1. AlInP2 (112) (P-4m2) [zincblende (110)] with a NbSi2 (10-10) (P6_222) overlayer: r2SCAN+rVV10 (remark: this method failed a lab check: work of separation) work of separation 1.90 J/m²
2. ZnSe (111)A (F-43m) with an InSe (0001) (P6_3/mmc) overlayer: r2SCAN+rVV10 work of separation 0.36 J/m², shortest distance across 2.95 Å, interface dipole -0.50 eV
3. AlInN2 (010) (Pmc2_1) [wurtzite (10-10)] with a ZnO (10-10) (P6_3mc) overlayer: r2SCAN+rVV10 work of separation 3.03 J/m², shortest distance across 1.98 Å, interface dipole 0.32 eV
4. Lu2Sn2O7 (110) (Fd-3m) with a ZrSi (001) (Cmcm) overlayer: r2SCAN+rVV10 (remark: this method failed a lab check: work of separation) work of separation 2.07 J/m²